{"compound": "In-Ga-Zn oxide (amorphous, 1:3:6 metal atomic ratio)", "system": "O atom (bonded to 2 Ga and 1 Zn; 3.78 Å from the defect) at an O vacancy (charge +2; the missing O was bonded to 2 Ga and 1 Zn; nearest metals Ga at 2.0 Å, Zn at 2.5 Å, Zn at 3.1 Å, Ga at 3.2 Å and Zn at 3.4 Å)", "method": "HSE06 on r²SCAN geometries", "remark": "such values missed their lab check; a learned potential made the glass; includes a lasting rearrangement of the glass", "quadrupole coupling C_Q of ¹⁷O [MHz]": 3.69}
{"compound": "Si–C bond cleavage in the SiC or SiCO cluster model SiF₃-CH₂Si(OH)₃ by F⁻ in aqueous solution", "system": "plus 3 explicit H2O, etchant conc. 1 M, proceeding associatively", "method": "r²SCAN-D4/SMD//B3LYP-D4", "remark": "this method missed its lab check", "Gibbs energy of the product complex relative to the separated reactants (25 °C) [kJ/mol]": -117.9}
{"compound": "Rh in place of one Ta atom 4.2 Å below the Si-terminated TaSi2(10-12) surface", "method": "RPBE on rescaled rev-vdW-DF2 geometries", "remark": "the same calculation in rev-vdW-DF2 missed its lab check on pure metals", "substitution energy (Rh taken from solid Rh, Ta returned to solid Ta) [eV]": 0.85}
{"compound": "In-Ga-Zn oxide (amorphous, 3:2:1 metal atomic ratio)", "system": "Zn atom (bonded to 4 O at 1.92 to 2.04 Å), no defects, quench #5", "method": "LAK on r²SCAN geometries", "remark": "such values missed their lab check; a learned potential made the glass; the sign means little, as η is near 1", "quadrupole coupling C_Q of ⁶⁷Zn [MHz]": -18.8}
{"compound": "In-Ga-Zn oxide (amorphous, 4:2:3 metal atomic ratio)", "system": "O atom (bonded to 3 In and 1 Zn; 3.06 Å from the defect) at an O vacancy holding two H (charge 0; as two H on metals; the missing O was bonded to 1 In, 1 Ga and 2 Zn; nearest metals Ga at 1.6 Å, Zn at 1.9 Å, In at 2.5 Å, Zn at 2.7 Å and Zn at 3.4 Å)", "method": "r²SCAN", "remark": "such values missed their lab check; a learned potential made the glass; the sign means little, as η is near 1", "quadrupole coupling C_Q of ¹⁷O [MHz]": 2.28, "field-gradient asymmetry η": 0.96}
{"compound": "amorphous In-Ga-O with In:Ga = 1:1", "system": "O atom (neighbours Ga at 1.84 Å (which has 2 O), Ga at 1.86 Å (4 O), In at 2.15 Å (6 O); 2.94 Å from the defect) at an O vacancy holding one H (charge 0; as H on metal; the missing O was bonded to 3 In and 1 Ga; nearest metals Ga at 1.7 Å, In at 2.2 Å, In at 2.7 Å, In at 2.8 Å and Ga at 3.5 Å)", "method": "r²SCAN", "remark": "a learned potential made the glass; this form is never the stable one in HSE06", "net s spin on the atom (in its PAW sphere) [electrons]": 0.008, "net p spin on the atom (in its PAW sphere) [electrons]": 0.046}
{"compound": "O interstitial in an amorphous In-Zn mixed oxide (In:Zn = 5:1 by moles of metal)", "system": "at a site where it rests at charge 0 as a peroxide ion, with O bonded to Zn at 2.02 Å, Zn at 2.04 Å, In at 2.26 Å, and O bonded to In at 2.14 Å, In at 2.15 Å, Fermi level at the conduction band minimum, against ½O2", "method": "HSE06 (relaxed in HSE06)", "remark": "a learned potential made the glass; not checked against measurements, and a related check on crystals missed; one site in one model; includes a lasting rearrangement of the glass", "formation energy (charge 0) [eV]": 1.00, "formation energy (charge -1) [eV]": 0.22, "formation energy (charge -2) [eV]": -0.10}
{"compound": "fluorinated wurtzite ZnO(10-10), with 11.9 F per nm²", "system": "surface F atom (bonded to Si of the adsorbate; level with the adsorbate-free surface's top heavy atom) beside reacted SiMe3Cl (split into C3H9Si (on F) and Cl (on Zn)), coverage 0.75 per nm²", "method": "r²SCAN on r²SCAN+rVV10 geometries", "remark": "the surface is metastable, as it has a lower form; other products may be lower", "Bader charge of F (ground state) [e]": -0.87, "Bader charge of F (with the core hole, counting its charge) [e]": -0.07}
{"compound": "H-intercalated hcp Ru(0001) / hcp Ru(0001) junction at 3.5 H atoms per nm²", "system": "sequence from the lowest layer up, close-packed atomic rows parallel to each other", "method": "LAK + Landauer transport", "remark": "the same calculation in r2SCAN missed its lab check on sharp joins of pure metals; an idealized interface", "specific resistance [fΩ m²]": 0.0364, "mean electron reflection probability [%]": 5.81, "Landauer conductance per area [×10¹⁵ S/m²]": 1.596}
{"compound": "adsorbate-free In₂O₃(111) in the bixbyite structure", "system": "surface In atom (bonded to 5 O, and to Cl of the adsorbate; 0.9 Å below the adsorbate-free surface's top heavy atom; one of 2 alike) beside reacted TiCl4 (split into Cl3Ti (on In and O) and Cl (on In)), adsorbate coverage of 0.56 per nm²", "method": "PBEsol ΔSCF on r²SCAN+rVV10 geometries", "remark": "its lab check passed, but had no case like this; its calibration, in a metal, may not carry over; other products may be lower", "core-level In 3d5/2 binding energy (from the vacuum level of the adsorbate-free surface, calibrated to one measured line) [eV]": 449.59}
{"compound": "bare θ-TaN(0001), ending in Ta", "system": "Ru atom (bonded to 3 Ta of the surface) of reacted RuO4 (split into Ru (on Ta) and 4 × O (on Ta)), adsorbate coverage of 1.12 per nm²", "method": "r²SCAN ΔSCF on r²SCAN+rVV10 geometries", "remark": "its lab check passed, but had no case like this; the surface is metastable, as it has a lower form; its calibration, in a metal, may not carry over; other products may be lower; less sure for a transition metal in a compound", "core-level Ru 3d5/2 binding energy (from the Fermi level, calibrated to one measured line) [eV]": 279.20}
{"compound": "H-decorated V_O near the interface between the (001) face of monoclinic HfO₂ and amorphous SiO₂", "system": "m-HfO₂ side of interface 1, defect-interface separation 1.5 Å", "method": "r²SCAN", "remark": "one site in one model; the defect moves or rebonds away from this site; not checked against measurements", "binding energy (positive if bound) relative to a free H atom (charge +1 before and after) [eV]": 3.12}
{"compound": "In-Ga-Zn oxide (amorphous, 4:1:1 metal atomic ratio)", "system": "O atom (of a hydroxyl; neighbours In at 2.21 Å (which has 6 O), In at 2.25 Å (6 O), In at 2.30 Å (6 O); H at 1.018 Å; 1.02 Å from the defect) at interstitial H (charge +1; as a hydroxyl; nearest metals In at 2.5 Å, In at 2.6 Å, In at 2.6 Å, In at 2.7 Å and Ga at 2.8 Å), spectrum broadened by 1 eV, photon energies calibrated using the experimental ZnO peak", "method": "LAK with a full core hole on r²SCAN geometries", "remark": "such values missed their lab check; a learned potential made the glass", "onset of the O K-edge absorption (where the cross-section reaches 0.25 Mb) [eV]": 533.21, "centroid of the O K-edge absorption (over 528 to 548 eV) [eV]": 539.13, "peak energy of the O K-edge absorption (1st of 2 peaks) [eV]": 534.8, "peak energy of the O K-edge absorption (2nd of 2 peaks) [eV]": 539.3}
{"compound": "amorphous In-Zn oxide (In:Zn = 1:1)", "system": "O atom (bonded to 3 In and 1 Zn; to 4 In and 1 Zn without the defect; 3.30 Å from the defect) at an O vacancy (charge 0; the missing O was bonded to 3 In; nearest metals In at 2.0 Å, In at 2.3 Å, In at 2.6 Å, Zn at 3.2 Å and Zn at 3.3 Å)", "method": "HSE06 on r²SCAN geometries", "remark": "such values missed their lab check; a learned potential made the glass; it may ionize in a larger cell", "quadrupole coupling C_Q of ¹⁷O [MHz]": -2.53}
{"compound": "amorphous phase of MgSiO₃", "system": "reaction Mg-O + HCl → Mg-Cl + H-O of one molecule with one Mg-O bond, at a typical 1.92 Å Mg–O bond (attacked Mg with CN = 6 to O, leaving O bound to 1 Si + 2 Mg, angles 127° and 128° to the bond), final state", "method": "r²SCAN+rVV10", "remark": "a learned potential made the glass; other bonds change too; the molecule falls apart with no barrier", "Bader charge of the attacked Mg [e]": 1.70, "Bader charge of the leaving O [e]": -1.52, "Bader charge of the molecule's Cl [e]": -0.82, "Bader charge of the transferred H [e]": 0.65}
{"compound": "otherwise clean InSb(110)", "system": "reaction PH3(g) + CH3* → PH2* + CH4(g) (exchange with a surface group; the molecule's H atom bonds to the surface group's C atom, and the rest of the molecule stays on the surface) at a surface In atom, a neighbouring Sb bears H, 1.80 nm² cell", "method": "transition-state theory on ωB97M-V//r²SCAN+rVV10", "remark": "not checked against measurements", "log10 of the rate of crossing the barrier in s⁻¹ (from the gas at 1 Torr, per free site, 300 °C)": -4.7, "log10 of the rate of crossing the barrier in s⁻¹ (from the gas at 1 Torr, per free site, 400 °C)": -3.7, "log10 of the rate of crossing the barrier in s⁻¹ (from the gas at 1 Torr, per free site, 500 °C)": -3.0, "log10 of the rate constant of crossing the barrier in s⁻¹ (from the adsorbed state, 300 °C)": -0.3, "log10 of the rate constant of crossing the barrier in s⁻¹ (from the adsorbed state, 400 °C)": 1.4, "log10 of the rate constant of crossing the barrier in s⁻¹ (from the adsorbed state, 500 °C)": 2.7}
{"compound": "gaseous Fe(C2Me2)(CO)4", "system": "name: (2-butyne)tetracarbonyliron", "method": "binary-encounter-Bethe (BEB) theory on G0W0 levels//ωB97X-D3(BJ)", "remark": "not checked against measurements", "total electron-impact ionization cross section at 50 eV [Å²]": 23.5, "total electron-impact ionization cross section at 70 eV [Å²]": 25.9, "total electron-impact ionization cross section at 100 eV [Å²]": 26.2, "total electron-impact ionization cross section at 200 eV [Å²]": 22.3, "total electron-impact ionization cross section at 500 eV [Å²]": 13.9, "total electron-impact ionization cross section at 1000 eV [Å²]": 8.64}
{"compound": "a free-standing (101) film of 6 cation layers cut from anatase (I41/amd) TiO2", "system": "2×1 cell, bare, doped with 2 In for Ti and 1 O vacancy per 39 Å² cell, dopants in the middle layers", "method": "r²SCAN on r²SCAN+rVV10 geometries", "remark": "not checked against measurements", "solution energy (taking up bixbyite In2O3 and giving off rutile TiO2) [eV per In]": 1.402, "magnitude of the change on doping in the vacuum-level step [eV]": 0.03}
{"compound": "bare Ge(100) p(2×2) surface with tilted dimers", "system": "surface Ge atom (bonded to 3 Ge, and to N of the adsorbate; 0.5 Å below the adsorbate-free surface's top heavy atom; one of 2 alike) beside the adsorbed product of the step Zr(NMe2)4 → Zr(NMe2)3* + NMe2*, adsorbate coverage of 0.78 per nm²", "method": "PBEsol ΔSCF on r²SCAN+rVV10 geometries", "remark": "its lab check passed, but had no case like this; a 3p hole stands in for the 3d one; the product may have lower forms", "core-level Ge 3d5/2 binding energy (from the vacuum level of the adsorbate-free surface, calibrated to one measured line) [eV]": 33.92, "core-level Ge 3d5/2 binding-energy shift (relative to the substrate's own line) [eV]": 0.10}
{"compound": "solution-phase (aqueous) rupture of the Si–O bond of SiF₃–OPO(OH)₂, a cluster model of phosphosilicate glass, by HF plus H₃O⁺", "system": "1 M pre-complexed etchant, +3 explicit H2O, associative route", "method": "r²SCAN-D4/SMD//B3LYP-D4", "remark": "this method missed its lab check", "Gibbs energy of the first intermediate relative to the separated reactants (adduct, 25 °C) [kJ/mol]": -33.1}
{"compound": "anatase-phase TiO₂ with 1 Ti replaced by In and 1 O replaced by F in a cell of 16 formula units", "system": "most stable configuration found, fully relaxed cell, orthorhombic Pmm2, parent anatase axes with a ≤ b", "method": "r²SCAN+rVV10", "remark": "not checked against measurements", "lattice constant a [Å]": 3.786, "lattice constant b [Å]": 3.787, "lattice constant c [Å]": 9.692, "volume per formula unit [Å³]": 34.74}
{"compound": "monoclinic HfO₂", "system": "Nᵢ-Ta_Hf pair, lowest-energy structure taken separately for each charge", "method": "DD-r²SCAN", "remark": "the pair may not be bound; the supercell may bias an open shell's anisotropy; not checked against measurements", "lowest principal value of the elastic dipole (positive if it expands the crystal) (charge +3, Fermi level at the valence band top) [eV]": -4.8, "middle principal value of the elastic dipole (positive if it expands the crystal) (charge +3, Fermi level at the valence band top) [eV]": 3.6, "highest principal value of the elastic dipole (positive if it expands the crystal) (charge +3, Fermi level at the valence band top) [eV]": 8.3}
{"compound": "rutile SnO2", "space_group": "P42/mnm", "system": "Cr on Sn's site, net spin 2 μB at charge 0 and 3 μB at charge -1", "method": "HSE", "remark": "such values missed their lab check", "relaxation energy (charge 0, from the geometry of charge -1) [eV]": 0.84, "Huang Rhys factor (charge 0, from the geometry of charge -1)": 12, "effective phonon energy (charge 0, along the 0/-1 configuration coordinate) [meV]": 65, "relaxation energy (charge -1, from the geometry of charge 0) [eV]": 0.86, "Huang Rhys factor (charge -1, from the geometry of charge 0)": 13, "effective phonon energy (charge -1, along the 0/-1 configuration coordinate) [meV]": 64}
{"compound": "amorphous Ga-Zn-O with Ga:Zn = 1:5", "system": "O atom (bonded to 1 Ga and 3 Zn at 1.92 to 2.26 Å), no defects, quench #6", "method": "LAK on r²SCAN geometries", "remark": "such values missed their lab check; a learned potential made the glass", "quadrupole coupling C_Q of ¹⁷O [MHz]": 5.35}